When MoOCl4 adsorbed on a full inhibitor layer of ethanol (bound by EtOH → C2H5O* + ½ H2; 5.9 per nm²) on bare Mo(110) (1.54 nm² cell) is calculated with r2SCAN+rVV10 (remark: the adsorbed precursor is ionized, so this holds only at about one per cell), the minimum Mo(molecule)–H(inhibitor) distance is 2.67 angstrom, the h(Mo) of the precursor above the uppermost heavy atom of the unperturbed layer is 2.5 angstrom and the q$_{Bader}$ of the adsorbed molecule is -0.89 e.